DFT results

At the r2SCAN level, AlNi$_4$Mg$_3$La$_{16}$ (R3m, rhombohedral) shows an orbital-resolved DOS at E$_F$ for La 5d (eV⁻¹ per La atom) of 1.13, an orbital-resolved DOS at E$_F$ for La 4f (eV⁻¹ per La atom) of 0.11, an orbital-resolved DOS at E$_F$ for Ni 3d (eV⁻¹ per Ni atom) of 0.38 and an orbital-resolved DOS at E$_F$ for Al 3p (eV⁻¹ per Al atom) of 0.53.
At the r2SCAN level, BaCu$_2$Te$_2$O$_6$Cl$_2$ (P2$_1$, monoclinic) shows a distance to the convex hull of 0.0 meV atom⁻¹, a cohesive energy of 4.03 eV per atom, a theoretical density of 4.98 g/cm3 and a formation enthalpy with spin-orbit coupling of -1.410 eV per atom.